Computed values

α-cristobalite SiO₂(101) with a single-silanol density of 4.9 nm⁻², band of the Mo-O stretch of O bonded to Mo and Si (mixed with the Si-O stretch of O bonded to Mo and Si; one mode per cell) at the reacting site before the step O-MoCl4* + NH3 → O-MoCl3(NH2)* + HCl (earlier: MoCl5 binds at O-H and loses Cl as HCl), 1.6 nm² cell / rev-vdW-DF2 (remark: not checked against measurements) / infrared intensity (per cell, field normal to the surface): 350 km/mol